DFT results

hexagonal La2O3 (#164), O_i-O_i associate, charge -1, spin 1/2, about C1 symmetry, nucleus: La with 7 O at 2.34 to 2.75 Å, 4.83 Å from the atom with the most spin | DFT-HSE06 (remark: this charge is never the stable one; the isotropic part lacks core polarization) | isotropic part of the ¹³⁹La hyperfine tensor: 34.0 MHz | anisotropic HF constant b of ¹³⁹La (defined by A∥ = a + 2b): 6.23 MHz